Calculated properties

At the r2SCAN+rVV10 level, a substrate-free ZrO$_{2}$ film 6 cation layers thick, cut parallel to the (001) plane of the monoclinic P21/c crystal (2×1 surface cell, unpassivated, 2 N substituting O plus 1 O vacancy per 54 Å² cell, dopants in the outermost cation layer) (remark: this method missed its lab check; the doped film is only metastable with the dopants in the middle) shows a segregation energy from the film's middle (negative if favorable) of -0.575 eV per N. At the r2SCAN+rVV10 level, the band of the O-H stretch of weakly hydrogen-bonded OH bonded to Si (the higher in wavenumber of 2 such; one mode per cell) at the reacting site before the step In-O-H* + HfCl4 → In-O-HfCl3* + HCl (earlier: InMe3 binds at O-H and loses Me as CH4, then H2O replaces the grafted group's Me with OH, releasing CH4 (twice)) on (101) surface of α-cristobalite SiO$_{2}$ with 4.9 Q³ silanols/nm² (1.6 nm² surface cell) (remark: such values missed their lab check in r2SCAN+rVV10; rough for a hydrogen-bonded group) shows an anharmonic wavenumber (Morse estimate) of 3578 cm-1. At the PBEsol level, Ti substituting for Al at the Σ11 (113)[1-10] symmetric tilt grain boundary in L12 Al3Sc (0.9 solute atoms per nm²) (remark: not checked against measurements) shows a segregation energy from the same sort of site in bulk Al3Sc (negative if bound) (most stable site) of -0.22 eV. According to optB88-vdW//rev-vdW-DF2, the Ni$_{2}$Al$_{3}$(10-11) surface reaction AlH$_{3}$(N(CH$_{3}$)$_{3}$) → AlH$_{3}$ + N(CH$_{3}$)$_{3}$ (Al termination, all species adsorbed) (remark: the same calculation in rev-vdW-DF2 missed its lab check; the barrier may be too low, as DFT didn't follow the whole path) has an activation barrier from the adsorbed reactant of 1.02 eV and an energy of the transition state relative to the gas-phase reactant of -1.01 eV. At the r2SCAN+rVV10//rev-vdW-DF2 level, the reaction AlH2I* → AlHI* + H* on Al/Cu-terminated θ-CuAl2(101) (remark: this method puts whole depositions too far uphill) shows a reaction energy (each species adsorbed separately) of -0.29 eV. According to ωB97M-V//r2SCAN+rVV10, SiH2(NEt2)2 adsorbed on hydroxylated β-Ga2O3(010), with 5.8 terminal OH and 5.8 bridging OH per nm² (intact molecule, surface coverage 0.49 nm^-2) (remark: not checked against measurements; at best metastable, as a reacted form is lower in r2SCAN+rVV10) has an adsorption energy (negative if bound) of -1.17 eV. At the HSE06 level, rhodium replacing hafnium in HfZrO$_{4}$ (HZO) (space group Pc) (μ$_{tot}$(q = -4) = 1 μB, μ$_{tot}$(q = -5) = 0 μB, q = -4 in a metastable atomic configuration) (remark: it has rearranged away from the named sites; one charge is never the lowest (negative U); the host also self-traps holes; such barriers missed their lab check, and real ones can be far lower) shows a Marcus capture barrier (hole capture at charge -5) of 2.42 eV. At the r2SCAN+rVV10 with PBEsol's Born charges and ε∞ level, anatase TiO$_{2}$ with 2 W_Ti + 1 Ti vacancy per 16 f.u. (minimum-energy configuration among those examined, no residual stress, sp. gr. C2, anatase parent-cell axes (a ≤ b), monodomain at constant strain and 0 K) (remark: this method missed its lab check) shows a permittivity between fields of ±1 MV/cm (along b) of 56.1, a polarization induced by 1 MV/cm (along b, in the stiffer sense) of 4.87 μC/cm², an energy density stored at 1 MV/cm (along b, in the stiffer sense) of 2.41 J/cm³, a polarization induced by 1 MV/cm (along b, in the softer sense) of 4.88 μC/cm² and an energy density stored at 1 MV/cm (along b, in the softer sense) of 2.43 J/cm³. According to HSE06, an oxygen–nitrogen defect pair (O$_{i}$–N$_{Ge}$) in diamond-cubic germanium (M$_{tot}$ = 1 μ_B at q = 0, M$_{tot}$ = 0 μ_B at q = -1) (remark: such values missed their lab check) has an effective phonon energy (charge 0, along the 0/-1 configuration coordinate) of 15 meV, a relaxation energy (charge -1, from the geometry of charge 0) of 0.31 eV, a Huang Rhys factor (charge -1, from the geometry of charge 0) of 22 and an effective phonon energy (charge -1, along the 0/-1 configuration coordinate) of 14 meV. According to HSE06 on r2SCAN geometries, B on Ga's site at the threading screw (c-type) dislocation in GaN (space group P63mc) (Burgers vector [0001], line along [0001], lowest core structure found, one defect per 10.4 Å of line) (remark: the same calculation in r2SCAN missed its lab check in Si; the core shifts or is rebuilt, so it depends on the defects' spacing) has a binding energy to the dislocation (positive if they attract, Fermi level 1.36 eV above the valence band) of 3.07 eV and a binding energy to the dislocation (positive if they attract, Fermi level 3.07 eV above the valence band) of 2.69 eV. According to r2SCAN+rVV10, a metal–ferroelectric–metal stack (P4mm PbZr$_{0.5}$Ti$_{0.5}$O$_{3}$ (001) film, IrAl (001) electrodes with Ir termination, short-circuited) (16 cation planes thick, ending in (Zr,Ti)O2 below and PbO above, ordered alloy, CsCl-type IrAl strained to fit the film, abrupt single-domain model) (remark: not checked against measurements; the electrode is strained by up to 5.7%; an energy is sensitive to the k-mesh) has an energy difference between the polarities (polarized up minus down) of -0.68 J/m². According to rev-vdW-DF2, Ni(dmap)2 adsorbed on Al-terminated NiAl(100) (dmap: 1-dimethylamino-2-propoxide) (remark: this method missed its lab check on binding energies; a bond is so stretched that an adsorbate may be little more than its pieces) has a harmonic free energy of adsorption at 10 Pa (200 °C) of -4.29 eV, a harmonic free energy of adsorption at 10 Pa (300 °C) of -3.99 eV and a harmonic free energy of adsorption at 10 Pa (400 °C) of -3.70 eV. At the r2SCAN level, cobalt replacing hafnium in zircon-type hafnium silicate (M$_{tot}$ = 5 μ_B at q = 0, M$_{tot}$ = 4 μ_B at q = -1) (remark: such values missed their lab check) shows an effective phonon energy (charge 0, along the 0/-1 configuration coordinate) of 28 meV, a relaxation energy (charge -1, from the geometry of charge 0) of 0.58 eV, a Huang Rhys factor (charge -1, from the geometry of charge 0) of 13 and an effective phonon energy (charge -1, along the 0/-1 configuration coordinate) of 29 meV. According to r2SCAN+rVV10, the etch step (*Ge)(*Si)GeF2 + HF(g) → (*Si)GeF3 + *GeH (HF breaking the Ge-Ge back bond; once the site has reacted with 1 HF) on Si0.5Ge0.5(100)-(2×1), with one H on each dimer atom (at the Ge that starts bonded to F at 1.75, F at 1.77, Si at 2.39 and Ge at 2.43 Å, whose 2.43 Å bond breaks, 1.22 nm² cell) (remark: this method missed its lab check on barriers; one random arrangement of the alloy) has an activation barrier (from the adsorbed state) of 1.92 eV, a transition-state energy (relative to the separated reactants) of 1.44 eV and a reverse barrier of 1.51 eV. At the r2SCAN level, the bound P–vacancy pair, with the vacancy on the Ti site, in tetragonal Al1 N2 Ti1 (space group I4$_{1}$/amd) (P with 3 NN N, one host atom moved: Al_Al → Al_Ti) shows a shortest P-N distance of 1.76 Å and a distance of P from the nearest ideal Al site (a vacated one) of 0.39 Å. According to r2SCAN, an O atom (bonded to 1 In and 3 Zn; 3.43 Å from the defect) at interstitial H (charge -1; as a hydroxyl; nearest metals Zn at 2.5 Å, Zn at 2.7 Å, In at 2.8 Å, Zn at 2.8 Å and In at 3.1 Å) in a-In-Zn-O (cation ratio In:Zn = 1:2) (remark: not checked against measurements; a learned potential made the glass; it may ionize in a larger cell; metals trap two of the electrons, and in HSE06 such forms are almost never as stable as charge +1; includes a lasting rearrangement of the glass; without the cell's charged background, about 0.2 eV higher per unit of positive charge; with the core hole its sign may differ) has an initial-state O 1s binding-energy shift (relative to its element's mean in the defect-free film) of 0.00 eV and an initial-state O 1s binding-energy shift (relative to the same atom without the defect) of 0.03 eV. At the r2SCAN level, molybdenum replacing cadmium in zincblende cadmium telluride (M$_{tot}$ = 3 μ_B at q = +1, M$_{tot}$ = 4 μ_B at q = 0) (remark: this method missed its lab check) shows a transition level above valence band (+1/0) of 0.81 eV and a transition level below conduction band (+1/0) of 0.36 eV. According to RPBE//rev-vdW-DF2, cleavage of the PtO–cod bond of adsorbed PtO(cod) on the (111) surface of Pt (cod: 1,5-cyclooctadiene) (remark: this method puts whole depositions too far uphill) has a reaction energy (each species adsorbed separately) of 1.00 eV. At the r2SCAN ΔSCF level, an In atom (with a share of the trapped electrons; neighbours O at 2.20, 2.26, 2.30 and 2.53 Å; nearest metal Zn at 2.80 Å; 2.45 Å from the defect) at interstitial H (charge -1; as a hydroxyl; nearest metals In at 2.4 Å, In at 2.7 Å, In at 2.7 Å, In at 2.8 Å and Zn at 2.8 Å) in a-In-Zn-O (cation ratio In:Zn = 2:1) (remark: not checked against measurements; a learned potential made the glass; the structure isn't a minimum in HSE06; it may ionize in a larger cell; metals trap two of the electrons, and in HSE06 such forms are almost never as stable as charge +1; without the cell's charged background, about 0.2 eV higher per unit of positive charge) shows a core-level In 3d binding-energy shift (relative to its element's mean in the defect-free film) of -0.04 eV. According to LAK with a full core hole on r2SCAN geometries, an O atom (neighbours Ga at 1.79 Å (which has 4 O), Zn at 1.95 Å (5 O), Zn at 1.96 Å (4 O)) in melt-quenched amorphous InGaZnO$_{4}$ (quench rate 270 K/ps) (pristine structure from quench run 7, 1 eV line broadening, absolute energy scale set by the measured peak of ZnO) (remark: not checked against measurements; a learned potential made the glass) has a peak cross-section of the O K-edge absorption (1st of 2 peaks) of 1.02 Mb and a peak cross-section of the O K-edge absorption (2nd of 2 peaks) of 0.63 Mb. According to r2SCAN+rVV10 + harmonic transition-state theory on rescaled r2SCAN geometries and vibrations, interstitial nitrogen diffusion in hexagonal TiB$_{2}$ (titanium diboride) (space group P6/mmm) (fastest direction: [001]) (remark: not checked against measurements; one hop wasn't confirmed by a DFT saddle, so a barrier may be higher; most of the impurity would be trapped at vacancies, so a measured diffusivity would be lower; reaching this path from the most stable site may cost more) has a log10 of the diffusivity in m²/s (100 °C) of -12.0, a log10 of the diffusivity in m²/s (400 °C) of -9.9, a log10 of the diffusivity in m²/s (800 °C) of -8.9, an activation energy of diffusion (Arrhenius slope at 400 °C) of 0.34 eV and a log10 of the diffusion prefactor D0 in m²/s (400 °C) of -7.3. At the rev-vdW-DF2 level, a bilayer heterojunction with a SnSe$_{2}$ top layer and a polar CuBiP$_{2}$Se$_{6}$ bottom layer (√3×√3 SnSe$_{2}$ on the Cu side of the 1×1 polar layer, rotated 30°, polar layer strained to match and polarized toward the interface) (remark: not checked against measurements; sensitive to the choice of valence shells) shows an interlayer binding energy of 18.31 meV/Å² and an interlayer spacing between the facing atomic planes of 3.020 Å. At the r2SCAN level, cubic InAs (indium arsenide) (space group F-43m) (fully relaxed (001)[100] shear deformation) shows a strain normal to the plane (at 1.4% shear strain) of 0.0 %, a strain normal to the plane (at 3.5% shear strain) of 0.1 %, a strain normal to the plane (at 7% shear strain) of 0.5 %, a strain normal to the plane (at 10.5% shear strain) of 1.1 %, a strain normal to the plane (at 14% shear strain) of 1.9 % and a strain normal to the plane (at 17.5% shear strain) of 2.9 %. At the r2SCAN level, GaSb:Si (F-43m, N_Si = 2.7×10²⁰ cm⁻³, 1.56% of Sb sites) (neutral dopants in a periodic supercell, undoped r2SCAN+rVV10 lattice parameters) (remark: not checked against measurements) shows a change from spin-orbit coupling in the Fermi level's depth in the band (undoped host with as many holes in rigid bands) of 0.139 eV.